Within transition-state theory on RPBE with PBEsol's prefactor, a single Cu adatom at a close-packed step, with Co in every second site of its edge, of Cu(100) (remark: the same calculation in r2SCAN+rVV10 missed its lab check on barriers; the added element's arrangement is assumed) is found to have a terrace site-to-site jump frequency per path at 25 °C of 13000 s⁻¹, a terrace site-to-site jump frequency per path at 100 °C of 670000 s⁻¹, a terrace site-to-site jump frequency per path at 250 °C of 5.8e+07 s⁻¹ and a terrace site-to-site jump frequency per path at 400 °C of 6.8e+08 s⁻¹. Rh2O3-capped fcc Rh(111) with a thin, melt-quenched cap (layer loading 45 atoms per square nanometre, mean of 2 model structures, 100 Å² cell in plane) was studied in r2SCAN + Boltzmann transport (remark: this method missed its lab check; a learned potential made the layer), where its diffuse scattering fraction 1 - p (0 for specular scattering) equals 0.865 and its thickness-normalised excess resistivity Δρ·d for one surface of a thick film equals 4.49 μΩ cm nm. A vacancy–Mg defect pair (V_Al–Mg_Al) in α-Al2O3 (R-3c) (charge -1, spin 1/2, about C1 symmetry, nucleus: Al with 6 O at 1.85 to 1.96 Å, 3.98 Å from the atom with the most spin) was studied in PBEsol on HSE06 geometries (remark: the ground state is unsure), where its ²⁷Al nuclear quadrupole coupling constant (NQCC) equals 2.44 MHz and its net spin within the atom's Voronoi cell equals 0.006 electrons. Within r2SCAN+rVV10, one P atom on free-standing monolayer h-BN with a divacancy (remark: barely checked against measurements) is found to have an Eb (most stable site, vs. free atom, positive when bound) of 7.43 eV and an energy relative to an adatom on the pristine sheet (at its deepest site) of -7.30 eV. scission of Rh(CH2CHCH2)(CO)2* into Rh(CH2CCH2)(CO)2* and H* on Si-terminated MnP-type RhSi(011) (cell axes ordered b < a < c) was studied in harmonic transition-state theory on optB88-vdW//rev-vdW-DF2 (remark: the same calculation in rev-vdW-DF2 missed its lab check on barriers; the barrier may be too low, as DFT didn't follow the whole path), where its log10 of the forward rate coefficient in s⁻¹ at 200 °C equals -4.0, its log10 of the forward rate coefficient in s⁻¹ at 300 °C equals -0.9, its log10 of the forward rate coefficient in s⁻¹ at 400 °C equals 1.3, its log10 of the reverse rate constant in s⁻¹ at 300 °C, per site at unit coverages equals -2.7 and its base-10 logarithm of the reactive sticking coefficient at 300 °C equals 0.0. Within ωB97M-V/SMD//B3LYP-D4, the aqueous cleavage of the Ga-O bond of Ga(OH)2(H2O)-OGa(OH)2(H2O) (a cluster model of Ga2O3) by HO2⁻ (keeping its O-O bond) (3 further explicit waters, etchant at 1 mol/L, a path on which the metal first binds the new group) (remark: this method missed its lab check; includes the metal's uptake of water; the metal may hold too few waters; forms with a further bridge, which can be much lower, were left out) is found to have a Gibbs energy change ΔG for forming the prereaction complex from the separated reactants at 25 °C of -53.5 kJ/mol, an activation free energy from the separated reactants to the first transition state (Ga–O bond formation) at 25 °C of -11.4 kJ/mol, a relative Gibbs energy of intermediate 1 (bond intact, new group other than H2O on the metal center, 25 °C, separated reactants = 0) of -19.8 kJ/mol, a TS2 free energy referenced to the free reactants (H-transfer step, T = 25 °C) of -19.5 kJ/mol, a G(INT2) − G(separated reactants) at 25 °C (bond intact, new non-aqua ligand on the metal) of -26.6 kJ/mol and a Gibbs free energy of TS3 (2 H transfers) relative to the separated reactants at 25 °C of -15.6 kJ/mol. A Bi-on-Hf substitution (Bi_Hf) in tetragonal HfO2 was studied in HSE06 (remark: this method missed its lab check), where its maximum stable charge state equals 1 e and its lowest value of q among the stable charge states equals -1 e. Within ωB97M-V/SMD//B3LYP-D4 with 12 explicit outer waters, the aqueous equilibrium [Y(H2O)8]³⁺ + NH2OH ⇌ [Y(NH2OH)(H2O)7]³⁺ + H2O (ligand, in any protonation state: hydroxylamine) (remark: this method missed its lab check; the method's mean absolute error on like measurements is 1.8 log units) is found to have a log10 of the complex formation constant at 25 °C of 3.3 and a ΔrG⦵(25 °C) of -18.9 kJ/mol. Within r2SCAN+rVV10, H2 adsorbed on amorphous SiO2 with 4.1 OH per nm² (coverage 0.69 per nm², intact) (remark: one small patch, and a learned potential made the glass; the surface is metastable, as it has a lower form) is found to have a q_ads (Bader, net) of 0.01 e and an E_vac(after adsorption) − E_vac(before adsorption) of 0.03 eV. thermal ALD of Ru on Ru(0001) from Ru(Me-amd)2(CO)2, then O2, then CH3OH (doses: 10 Pa for 2 s then 100 Pa for 10 s then 100 Pa for 10 s, with 5 s purges, Me-amd: N,N'-dimethylacetamidinate) was studied in a mean-field microkinetic model on rev-vdW-DF2 (worse than guessing on published processes) (remark: this model missed its lab check; the model has no sink for the precursor's carbon, so any that stays limits growth; no sign that the precursor is stable; the precursor may go on decomposing, so the real window may end far lower; the film may be impure), where its T_max of the ALD window (temperature scan from 50 to 400 °C) equals 400 °C. Within r2SCAN+rVV10, La,Y-codoped polar orthorhombic (Pca2_1) ZrO2 with La on 6.25% and Y on 6.25% of the cation sites and compensating vacancies on 3.12% of the O sites (zero stress, one Zr28La2Y2O62 special quasirandom structure (SQS)) (remark: not checked against measurements; the polar phase is strongly distorted) is found to have an a of 5.266 Å, a b-axis lattice parameter of 5.129 Å and a cell length c of 5.163 Å. Within transition-state theory with Eckart tunneling on PBE0-D3(BJ)//ωB97X-D3(BJ), the gas-phase protolysis Rh(acac)(cod) + N2H4 → Rh(NH2NH)(cod) + Hacac (Hacac: acetylacetone (enol), acac: acetylacetonate, cod: 1,5-cyclooctadiene) (remark: the same calculation in ωB97M-V missed its lab check on rates) is found to have a log10 of the high-pressure-limit rate constant (cm³ molecule⁻¹ s⁻¹) at 100 °C of -23.2, a log10 of the high-pressure-limit rate constant (cm³ molecule⁻¹ s⁻¹) at 200 °C of -21.4, a log10 of the high-pressure-limit rate constant (cm³ molecule⁻¹ s⁻¹) at 300 °C of -20.2 and a log10 of the high-pressure-limit rate constant (cm³ molecule⁻¹ s⁻¹) at 400 °C of -19.3. free-standing SnO2 in the rutile structure (P42/mnm, (100) slab, thickness = 6 cation layers) (under +2% biaxial strain, clean surfaces) was studied in r2SCAN+rVV10 (remark: not checked against measurements), where its ⟨dM–O⟩ for surface μ_2-O equals 2.01 Å, its mean QTAIM charge of surface O with 2 nearest-neighbour cations equals -1.15 e, its ⟨dM–O⟩ for surface μ_3-O equals 2.11 Å and its mean QTAIM charge of surface O with 3 nearest-neighbour cations equals -1.27 e. An O atom (of a hydroxyl; neighbours Ga at 1.97 Å (which has 4 O), In at 2.19 Å (6 O); H at 0.969 Å; 0.97 Å from the defect) at interstitial H (charge -1; as a hydroxyl; nearest metals Ga at 2.4 Å, Ga at 2.5 Å, Zn at 2.5 Å, Ga at 2.8 Å and In at 2.8 Å) in amorphous InGaZnO4 quenched at 3 K/ps was studied in r2SCAN ΔSCF (remark: a learned potential made the glass; the structure isn't a minimum in HSE06; metals trap two of the electrons, and in HSE06 such forms are almost never as stable as charge +1; includes a lasting rearrangement of the glass; without the cell's charged background, about 0.2 eV higher per unit of positive charge), where its ΔEB(O 1s) with respect to the pristine-film O average equals 0.94 eV. interstitial H near SiO2 on the (0001) and (000-1) faces of 4H-SiC (1.2 Å into the amorphous SiO2 from interface 1, the Si face, (0001), of 4H-SiC against SiO2, bonded to 1 C at charge +2, bonded to 1 Si at charge -1) was studied in HSE06 (remark: one site in one model; includes a wider rearrangement of the stack; this method missed its lab check; includes rebonding), where its vertical (0 → -1) level relative to the valence band maximum of 4H-SiC equals 3.44 eV, its reorganisation energy released in charge state -1 after vertical charge transition from 0 equals 0.66 eV, its vertical (-1 → 0) level relative to the valence band maximum of 4H-SiC equals 0.70 eV, its reorganisation energy released in charge state 0 after vertical charge transition from -1 equals 2.09 eV and its configuration coordinate displacement ΔQ for the 0/-1 transition equals 3.8 amu^½ Å. An In atom (bonded to 5 O at 2.05 to 2.32 Å; 6.9 Å into the amorphous InGaZnO4 from the interface) in a stack of non-crystalline Al2O3 layer over a non-crystalline InGaZnO4 underlayer was studied in HSE06 (remark: one small model of the interface), where its ground-state intrinsic atomic orbital (IAO) charge on the indium atom equals 1.16 e. Interstitial N in rhombohedral Sb2Te3 (R-3m) was studied in r2SCAN+rVV10, where its Bader charge on N for defect charge state q = -1 equals -1.46 e and its Bader charge on N for defect charge state q = -3 equals -1.49 e. Al_i migration in sinoite (Si2N2O) (path: the lowest for long-range travel along one line, charge +1) was studied in r2SCAN (remark: not checked against measurements), where its lowest eigenvalue of the saddle-point elastic dipole tensor relative to the orientation-averaged ground state (positive for lattice expansion) equals -6.7 eV, its intermediate principal component of the activation elastic dipole, saddle point minus orientation-averaged ground state (positive if it expands the crystal) equals -0.3 eV and its largest eigenvalue of ΔPij = Pij(saddle) − ⟨Pij(ground state)⟩ averaged over orientations (positive for lattice expansion) equals 5.2 eV. Within binary-encounter-Bethe (BEB) theory on Hartree-Fock orbitals with an ωB97M-V threshold, gaseous [LiCl]2 (name: lithium chloride dimer) (remark: not checked against measurements) is found to have a Maxwellian electron-impact ionization rate coefficient at Te = 2 eV of 2.8e-16 m³/s, a Maxwellian electron-impact ionization rate coefficient at Te = 3 eV of 2.5e-15 m³/s, a Maxwellian electron-impact ionization rate coefficient at Te = 5 eV of 1.7e-14 m³/s and a Maxwellian electron-impact ionization rate coefficient at Te = 10 eV of 8e-14 m³/s. A Ga atom (bonded to 5 O; to 4 O without the defect; 3.81 Å from the defect) at an O vacancy holding one H (charge -1; as H on metal; the missing O was bonded to 3 Ga; nearest metals Ga at 1.7 Å, Ga at 1.9 Å, Ga at 2.3 Å, Ga at 3.4 Å and Ga at 3.6 Å) in non-crystalline Ga2O3 was studied in LAK on r2SCAN geometries (remark: such values missed their lab check; a learned potential made the glass; metals trap two of the electrons, and in HSE06 such forms are almost never as stable as charge +1), where its ⁷¹Ga NMR quadrupolar coupling parameter C_Q equals 10.3 MHz. Within HSE06 on r2SCAN geometries, an In atom (neighbours O at 2.08, 2.11, 2.17, 2.23, 2.39 and 2.54 Å; nearest metal In at 3.22 Å; 6.06 Å from the defect) at an O vacancy (charge +1; the missing O was bonded to 3 In and 2 Zn; nearest metals In at 2.4 Å, Zn at 2.4 Å, In at 2.5 Å, Zn at 2.5 Å and In at 2.6 Å) in non-crystalline In–Ga–Zn oxide with [In]:[Ga]:[Zn] = 4:1:1 (remark: not checked against measurements; a learned potential made the glass; it may ionize in a larger cell; this method's Ga and In couplings were 30 to 70% too small in two measured radicals; the isotropic part lacks core polarization; this form is never the stable one in HSE06) is found to have an isotropic hyperfine parameter a for In-115 of 107 MHz, a ¹¹⁵In A-tensor principal value (smallest by absolute value) of 105 MHz, a ¹¹⁵In HFCC (intermediate-magnitude principal component) of 105 MHz and a ¹¹⁵In HFCC (largest-magnitude principal component) of 110 MHz. thermal ALD growth of TaSi2 on silicon-terminated TaSi2(10-12) from cyclopentadienyltantalum tetracarbonyl followed by Si2H6 (doses: 10 Pa for 2 s then 100 Pa for 10 s, with 5 s purges) was studied in a mean-field microkinetic model on optB88-vdW//rev-vdW-DF2 (worse than guessing on published processes) (remark: this model missed its lab check; the model has no sink for the precursor's carbon, so any that stays limits growth; saturation is unsure, as dense layers rebuild the surface; no growth of TaSi2, with solid SiC favoured; that may be false, as this functional puts deposition too far uphill), where its net Si loading per cycle at T = 400 °C equals 0.00 atoms/nm² and its net Ta loading per cycle at T = 400 °C equals 0.00 atoms/nm². Within HSE06, an O-on-N substitution (O_N) in AlN (spin-1/2 center with charge 0, near-Cs symmetry) (remark: this charge is never the stable one) is found to have an integrated spin density summed over all Al sites of 0.59 electrons, an integrated spin density summed over all N sites of 0.30 electrons and an integrated spin density summed over all O sites of 0.11 electrons. Within PBEsol on rescaled r2SCAN geometries, Cl at a vacancy trap site in cubic Pd (Fm-3m) (equilibrated vacancies, P_HCl = P_H2 = 1 bar, provided no compound phase forms) (remark: not checked against measurements; run without spin, though r2SCAN would give the crystal moments) is found to have a common logarithm of the equilibrium Cl-to-host atom ratio in solid solution at 100 °C of -34.2, a common logarithm of the equilibrium Cl-to-host atom ratio in solid solution at 400 °C of -20.4 and a common logarithm of the equilibrium Cl-to-host atom ratio in solid solution at 800 °C of -13.9. Within HSE06-D3(BJ)//r2SCAN+rVV10 with a CCSD(T) cluster correction, the reaction SiH3Cl(g) → SiH3* + Cl* (dissociative adsorption) at the two atoms of the upper terrace's last dimer (bare Si and bare Si) on otherwise H-covered Si(001)-2×1 with rebonded SB steps (4.73 nm² cell) (remark: r2SCAN+rVV10 missed its lab check on barriers) is found to have a surface reaction barrier from the adsorbed reactant, E_act of 0.28 eV, an apparent barrier referenced to separated reactants of 0.02 eV, a ΔE‡_rev of 2.27 eV and an overall activation energy, largest rise from any state to a later one of 0.28 eV. Within r2SCAN-D4//ωB97X-D3(BJ), the reactant complex of the gas-phase ligand exchange RhCl(PF3)2 + Zn(C2H5)2 → Rh(C2H5)(PF3)2 + Zn(C2H5)Cl (singlet) (remark: not checked against measurements) is found to have a ΔH_298 with respect to the isolated reactants of -89.8 kJ/mol. A Mn-on-Ga substitution (Mn_Ga) in GaN (charge -1, spin 5/2, about C3v symmetry, nucleus: Ga with 4 N at 1.91 to 1.97 Å, 3.18 Å from the atom with the most spin, mean of 3 alike) was studied in DD-PBE0 on HSE06 geometries, where its ⁶⁹Ga quadrupolar coupling constant CQ equals -12.2 MHz and its net spin within the atom's Voronoi cell equals 0.008 electrons. Within ωB97M-V/C-PCM//B3LYP-D4, the reaction of the H2PO4⁻ anion with TaO(OH)2–OTaO(OH)2 (model compound for Ta2O5) that cleaves the Ta–O linkage in water (extra explicit waters: 3, etchant: 1 M, path: new group binds to the metal first) (remark: this method missed its lab check; the change with temperature is unreliable; rough, as its top isn't a saddle; the metal has fewer neighbors than in many solids, so may react far more easily than its film; the metal may hold too few waters; ωB97M-V's barriers on metals are below measured ones; forms with a further bridge, which can be much lower, were left out) is found to have a log10 of the reaction rate per bond in 1/s from the Eyring equation at 80 °C with 1 M etchant of -1.2 and a log10 of the reaction rate per bond in 1/s from the Eyring equation at 160 °C with 1 M etchant of 1.3. The reaction BH3(g) → BH2* + H* (dissociative adsorption) at the two atoms of one dimer (bare Si and bare Si) on clean Ge(001)-2×1, with its top layer of Si (2.56 nm² cell) was studied in RPBE//r2SCAN+rVV10 (remark: not checked against measurements), where its overall reaction energy, from the separated reactants to the product equals -1.58 eV. Within TASK, interstitial H near the interface of SiO2 on Si(110) (7.5 Å into the Si from interface 2, bonded to 2 Si at charge +1, bonded to 1 Si at charge -1) (remark: one site in one model; the same calculation in HSE06 missed its lab check) is found to have an effective correlation energy U_eff at charge state 0 of -0.22 eV. interstitial H in amorphous In-Ga-Zn oxide (In:Ga:Zn = 10:1:1) (mean over samples) was studied in HSE06 (relaxed in HSE06) (remark: a learned potential made the glass; the activation energy is too high, to judge by measurements), where its long-range migration barrier from the lowest-energy site, charge state +1 equals 1.51 eV. Within PBE0-D3(BJ)/SMD//B3LYP-D4, the reaction of the OH⁻ anion with GeCl2(OH)–OGeH3 (model compound for GeO2) that cleaves the Ge–O linkage in water (microsolvated by 3 extra waters, 1 mol/L etchant, associative route) (remark: this method missed its lab check) is found to have a Gibbs free energy of activation ΔG‡ at 25 °C for the greatest climb from the reactants or any previously reached minimum of 55.3 kJ/mol and a log10 of the reaction rate per bond in 1/s from the Eyring equation at 25 °C with 1 M etchant of 3.1.